First-principles data

HSE06 run on L12-ordered CuPt₃ finished: V/N = 14.4 Å³/atom
r²SCAN+D3(BJ) run on Sn₃S₂Se₄ (No. 8), (001) biaxial strain, ε = +0.5% finished: strain energy = 0.286 meV/atom, mean in-plane stress (negative in compression) = 0.354 GPa
r2SCAN run on MoAs (P63/mmc) finished: mass density = 8.776 g cm⁻³, mean nearest-neighbour distance = 2.548 angstrom, a = 3.349 angstrom, c = 13.31 angstrom, mean distance d_avg of the 6 nearest atoms from the As site = 2.551 angstrom
PBEsol run on AgAlTe2 (I-42d), +1.6% uniaxial strain along [110] (remark: doubtful) finished: average high-frequency dielectric constant = 9.116, isotropically averaged refractive index n(λ → ∞) = 3.019
PBEsol run on pyrochlore Lu2Ti2O7 (Fd-3m), at 6 GPa finished: V/N = 10.9 Å³/atom
HSE06 run on SiGe₅P₈ (No. 9) finished: calculated bandgap = 1.17 eV
r2SCAN run on HfAg₂LiNaS₄ (No. 111), (001) biaxial strain, ε = -1% finished: V/N = 24.5 Å³/atom
SevenNet-0 (machine-learned potential) run on GaBNP (No. 156), under an applied pressure of 6 GPa finished: V/N = 11.8 Å³/atom
PBEsol run on BeMgGe₂P₄ (No. 82), (001) biaxial strain, ε = -2.4% finished: strain energy = 8.678 meV/atom, mean in-plane stress (negative in compression) = -3.062 GPa
LAK run on Bi₂ZrCu₂ (No. 164) finished: electronic density of states near the Fermi level (within about 0.2 eV) = 0.363 states/eV per atom
DD-RSH-CAM run on monoclinic bismuth trioxide, under an applied pressure of 10 GPa finished: calculated bandgap = 3.31 eV; vs measured: Bi2O3 (P21/c) at ambient pressure: band gap 2.8 eV (approximate)
PBEsol run on CdKPO₄ (No. 82) finished: Voigt–Reuss–Hill shear modulus = 10.05 GPa, Young's modulus (Voigt–Reuss–Hill average) = 28.17 GPa, C11 = 75.48 GPa, C12 = 36.71 GPa, C13 = 39.43 GPa
PBEsol run on Zn₂In₇ (No. 162) finished: mass density = 7.378 g cm⁻³, mean nearest-neighbour distance = 2.937 angstrom, a = 5.936 angstrom, c = 6.893 angstrom, mean distance d_avg of the 12 nearest atoms from the Zn site = 3.177 angstrom
PBEsol run on AuK₂Rb₂ICl₂ (No. 10) finished: K0 = 14 GPa
HSE06 run on In₉Al₃Ru₄ (No. 1) finished: calculated bandgap = 0.22 eV
PBEsol run on PtSrBaO₃ (No. 12) finished: K0 = 107 GPa
SevenNet-0 (machine-learned potential) run on CuCdOS (No. 129), (100) biaxial strain, ε = -0.75% finished: V/N = 15.7 Å³/atom
OFR2 run on Na₃RbCs₂As₂ (No. 166) (remark: doubtful) finished: direction-averaged hole mass mh (harmonic mean) = 1.957 m0
mTASK run on Ga2AlN2P (P3m1), -2% biaxial strain in the (11-20) plane finished: electronic density of states near the Fermi level (within about 0.2 eV) = 0.029 states/eV per atom
PBEsol run on TaHf₃C₄ (No. 123) finished: room-temperature resistivity = 15.8 μΩ·cm
PBEsol run on RhCoTa (No. 12), (001) biaxial strain, ε = -1.5% finished: softest optical mode frequency at q = 0 (negative if unstable) = 111.3 1/cm
PBE0+SOC run on InAl4SbAs4 (Imm2) finished: calculated direct band gap = 2.137 eV
r²SCAN+SOC run on Au₂SiSe₃ (No. 44) finished: electronic density of states near the Fermi level (within about 0.2 eV) = 0.235 states/eV per atom
WC run on fcc elemental silver finished: electronic density of states near the Fermi level (within about 0.2 eV) = 0.258 states/eV per atom, average band velocity magnitude at EF = 14.50 10⁵ m/s, Drude ħω_p (rms average over x, y and z) = 9.276 eV, orientation-averaged ρλ product = 8.418 10⁻¹⁶ Ω m²; vs measured: plasma energy 8.88 eV (Drude fit to reflectance)